{"compound": "TaHf4Se10", "space_group": "C2/m", "system": "Cu_i^0, 30-atom supercell, referenced to the pure elements", "method": "HSE06+D3(BJ)", "remark": "doubtful: it includes the strain energy of another functional's geometry", "E_f [eV]": -0.03}
{"compound": "NbHf2Te2", "space_group": "I4/mmm", "system": "Hf_Te^0, 25-atom supercell, referenced to the pure elements", "method": "r²SCAN+D3(BJ)", "E_f [eV]": 3.18}
{"compound": "TaMnBa4O8", "space_group": "Cmmm", "system": "V_Ba^0 (site 1 of 2), 28-atom supercell, referenced to the pure elements", "method": "PBEsol", "remark": "doubtful: the cell isn't fully relaxed", "E_f [eV]": 4.94}
{"compound": "MoZrN2", "space_group": "R-3", "system": "Mo_Zr^0 (site 2 of 2), 48-atom supercell, referenced to the pure elements", "method": "OFR2", "remark": "doubtful: it includes the strain energy of another functional's geometry", "E_f [eV]": 1.92}
{"compound": "AlIn2Sc4N7", "space_group": "Imm2", "system": "Al_In^0 (site 1 of 2), 28-atom supercell, referenced to the pure elements", "method": "r2SCAN", "E_f [eV]": -2.69}
{"compound": "Hf2FeIr2CuGa2", "space_group": "P-4m2", "system": "neutral Ir vacancy (site 1 of 2), 32-atom cell, from the pure elements", "method": "r2SCAN", "E_f [eV]": 2.15}
{"compound": "Al3GaAs4", "space_group": "P3m1", "system": "Ga_As^0 (site 4 of 4), 32-atom supercell, referenced to the pure elements", "method": "PBEsol", "remark": "doubtful", "E_f [eV]": 2.59}
{"compound": "Ga8P6AsSb", "space_group": "Amm2", "system": "V_P^0 (site 2 of 3), 32-atom supercell, referenced to the pure elements", "method": "PBEsol", "E_f [eV]": 3.50}
{"compound": "Ir3RhAl6", "space_group": "P3m1", "system": "neutral Rh-on-Al antisite (site 5 of 6), 30-atom cell, from the pure elements", "method": "PET-OMat-S (machine-learned potential)", "E_f [eV]": 2.21}
{"compound": "Ca2MgZn3", "space_group": "R-3m", "system": "neutral Ca-on-Mg antisite, 24-atom cell, from the pure elements", "method": "HSE06", "remark": "doubtful: it includes the strain energy of another functional's geometry", "E_f [eV]": 1.09}
{"compound": "Cd5ZnTe6", "space_group": "Pm", "system": "neutral H interstitial, 24-atom cell, from the pure elements", "method": "r2SCAN", "E_f [eV]": 1.87}
{"compound": "Zn3Rh2Y", "space_group": "P6/mmm", "system": "V_Zn^0, 36-atom supercell, referenced to the pure elements", "method": "r²SCAN+rVV10+SOC", "remark": "doubtful: it includes the strain energy of another functional's geometry", "E_f [eV]": 2.10}